{"formula": "D019 Mg0.25Cd0.75", "sg": "No. 194", "xc": "PBE", "length of lattice vector a [Å]": 6.314, "lattice constant c [Å]": 5.059, "density [g/cm3]": 6.875, "average nearest-neighbor distance [Å]": 3.114, "shortest interatomic distance [Å]": 3.114, "measured": "a = 6.23, c = 5.05 Å (DO19)"}